Simulation summary

formula	space group	case	theory	remark	result
HfZr5Si2O16	I-4m2	-	DFT (r2SCAN)	-	V/N 10.6 A^3/atom
(11-20)-oriented Pb3SSe2 surface	P-3m1, trigonal	8.7 Å thick film	HSE06@PBE	-	E_vac − E_CBM 3.36 eV
ordered YTa0.5Nb0.5O4	P2, monoclinic	v_{O} (q = 0) (site 3 of 4), 24 atoms per supercell	DFT (PBE)	-	max. displacement of host atoms 0.208 Å
(110)-oriented ordered Ta0.5Nb0.5C surface	P4/mmm, tetragonal	8.9 Å thick film	RPBE	doubtful: it includes the strain energy of another functional's geometry	surface energy γ 1.35 J/m^2